Calculated properties

1. OsAl (Pm3̄m, No. 221), disorder due to antisite defects, long-range order parameter S = 0.75 (S = 1 fully ordered, S = 0 fully random), ferromagnetic starting moments: DFT (PBEsol) (remark: relaxed without spin) volumetric mass density 13.1 g/cm³, volume dilatation referred to a perfect lattice of as many sites (uncertain by no less than 0.5 percentage points) 2.1 %
2. ruthenium aluminide (Pm3̄m, No. 221), random distribution of Ag on the Ru sublattice, 2.8 defects per 100 lattice sites, i.e. 6% of the Ru sublattice: DFT (PBEsol) volumetric mass density 8.02 g/cm³, volume dilatation referred to a perfect lattice of as many sites (uncertain by no less than 0.5 percentage points) 0.8 %
3. a-Ru₇₂Al₁₈N₁₀, prepared by the melt-quenching technique: DFT (PBEsol) (remark: a learned potential made the glass) mass-to-volume ratio m/V 9.94 g/cm³
4. monoclinic P21/c ZrO₂ co-doped with Ge (6.25%) and Ti (6.25%) on the cation sublattice, stress-free, Zr₂₈Ge₂Ti₂O₆₄ SQS supercell, one configuration: r²SCAN+rVV10 crystallographic density 5.731 g/cm³, effective polar phonon frequency 331 cm^-1
5. wurtzite Al0.67Sc0.33N with Hf on 8.33% of the cation sites and C on 8.33% of the anion sites, stress-free, one quasi-random Al28Sc16Hf4C4N44 cell: r²SCAN+rVV10 crystallographic density 4.151 g/cm³, effective polar phonon frequency perpendicular to the c axis 600 cm^-1, effective polar phonon frequency parallel to c 438 cm^-1
6. nickel monoaluminide (Pm3̄m, No. 221), random distribution of Zr on the Al sublattice, 11.8 defects per 100 lattice sites, i.e. 24% of the Al sublattice: DFT (PBEsol) volumetric mass density 6.52 g/cm³, volume dilatation referred to a perfect lattice of as many sites (uncertain by no less than 0.5 percentage points) 10.0 %
7. solid Mn2(C8H6)(CO)6 (C8H6 has SMILES C1=CC2=CC=CC2=C1), P1̄ phase, molecular solid, 1 formula unit in each primitive cell: rev-vdW-DF2 dens. 1.901 g/cm³, frequency of the lowest optical mode at the Γ point 57 cm^-1
8. solid Fe3(CO)9Te2, molecular crystal, space group P-1, 2 formula units per primitive cell: rev-vdW-DF2 dens. 2.891 g/cm³, frequency of the lowest optical mode at the Γ point 24 cm^-1
9. wz-ZnO with Ga and compensating vacancies on 12.5% and 6.25% of the cation lattice sites, respectively, stress-free, Zn₃₉Ga₆O₄₈ SQS supercell, one configuration: r²SCAN+rVV10 crystallographic density 5.556 g/cm³, effective polar phonon frequency perpendicular to the c axis 396 cm^-1, effective polar phonon frequency parallel to c 360 cm^-1
10. solid Ce2(dme)3(hfac)6, molecular crystal, space group P21/c, 2 formula units per primitive cell, an ordered model of a disordered crystal: rev-vdW-DF2 dens. 1.948 g/cm³, cell edge length parallel to the unique axis 13.930 angstrom
11. solid In(C13H25N2)(C4H9)2 (C13H25N2 has SMILES CC(=CC(C)=NC(C)(C)C)[N-]C(C)(C)C, C4H9 has SMILES [CH2-]C(C)C), hypothetical molecular crystal, P21/c, primitive cell containing 4 f.u., structure prototype: the Al analog: rev-vdW-DF2 dens. 1.309 g/cm³, cell edge length parallel to the unique axis 25.104 angstrom
12. strontium and tantalum co-doped tetragonal-phase HfO₂ (P42/nmc), at 3.12% and 6.25% of cation sites, respectively, stress-free, Hf₂₉Ta₂SrO₆₄ SQS supercell, one configuration: r²SCAN+rVV10 (remark: the tetragonal cell is distorted, and is tetragonal only on average) crystallographic density 10.373 g/cm³, effective polar phonon frequency 259 cm^-1
13. scandium trialuminide (Pm3̄m, No. 221), random distribution of S on the Al sublattice, 2.9 defects per 100 lattice sites, i.e. 4% of the Al sublattice: DFT (PBEsol) volumetric mass density 3.10 g/cm³, volume dilatation referred to a perfect lattice of as many sites (uncertain by no less than 0.5 percentage points) 0.0 %
14. Si-doped tetragonal Hf₀.₂₅Zr₀.₇₅O₂ (P42/nmc) with 3.12% of the cation sites substituted, stress-free, Zr₂₄Hf₇SiO₆₄ SQS supercell, one configuration: r²SCAN+rVV10 crystallographic density 6.999 g/cm³, effective polar phonon frequency 210 cm^-1
15. Ru (P63/mmc), randomly placed Ga atoms on Ru sites, 12.0 per 100 lattice sites: DFT (PBEsol) volumetric mass density 12.1 g/cm³, volume dilatation referred to a perfect lattice of as many sites (uncertain by no less than 0.5 percentage points) 0.9 %